Q: What does DFT-r2SCAN give for Ca₃CoMnO₆ [R3̄c, rhombohedral]?
A: The magnetic moment per atom is 0.55 μB per atom.

Q: What does vdW-DF-cx give for BaMoW₂Se₃ [P2₁/m, monoclinic] (remark: doubtful: it includes the strain energy of another functional's geometry)?
A: The formation energy from the elements is -0.73 eV atom⁻¹.

Task: estimate the DFT-PBEsol result for Se_{As} in In₄P₂AsSb [I4̄, tetragonal] (1 in 5).
Answer: calculated occupied-unoccupied gap 0.000 eV

Task: estimate the DFT-r2SCAN result for a neutral Mn vacancy in RaMn2O3 [C2/m] (36-atom cell).
Answer: net spin magnetic moment per cell 3 Bohr magnetons and maximum site-projected spin moment 4.139 Bohr magnetons

Q: What does r2SCAN+SOC give for Au_{Ti} in B11 TiAg [P4/nmm, tetragonal] (1 in 16) (remark: doubtful: it includes the strain energy of another functional's geometry)?
A: The substitutional energy is 0.18 eV.

Q: What does DFT-r2SCAN give for Sc₂CrF₈ [C2/m, monoclinic]?
A: The magnetic moment per atom is 0.36 μB per atom.

Q: What does DFT-HSE06 give for the InAl₃AsSb₃(010) surface [Cm, monoclinic] (10.8 Å film)?
A: The calculated band gap is 1.14 eV.

Task: estimate the DFT (LDA) result for Zn₂SnGeO₆ [R3, rhombohedral].
Answer: CBM effective mass 0.22 m_0

Q: What does DFT-r2SCAN give for YLu₂Ni₃In₃ [Amm2, orthorhombic]?
A: The formation energy from the elements is -0.55 eV atom⁻¹.

Q: What does DFT-r2SCAN give for Cu₂CdGeS₃Te [Cm, monoclinic]?
A: The volume per atom is 21.8 Å³ per atom.

Q: What does HISS+SOC give for the CsRbH₂Cl₄(100) surface [I422, tetragonal] (3.6 Å film)?
A: The calculated band gap is 6.94 eV.

Task: estimate the DFT (LDA) result for the Zr₂MoCu(110) surface [P4/mmm, tetragonal] (4.7 Å film).
Answer: average DOS within approximately ±0.2 eV of the Fermi level 0.849 states/eV per atom

Task: estimate the DFT-r2SCAN result for TiSi [C2/c].
Answer: Debye temperature Θ_D from the average sound velocity 648.4 K

Task: estimate the vdW-DF3-opt2 result for the Ga₄AlN₃P₂(100) surface [C2, monoclinic] (3.8 Å film).
Answer: valence band maximum below the vacuum level 4.92 eV

Q: What does DFT-HSE06 give for the TaNb₃Mo(100) surface [P1̄, triclinic] (10.3 Å film) (remark: doubtful: it includes the strain energy of another functional's geometry)?
A: The surface energy per unit area is 2.66 J/m².

Task: estimate the DFT-r2SCAN result for neutral V_{Zn} (8-fold site) in Y₃Zn₉Al₂ [C2/m, monoclinic] (28-atom cell, from the pure elements).
Answer: formation energy E_f 1.84 eV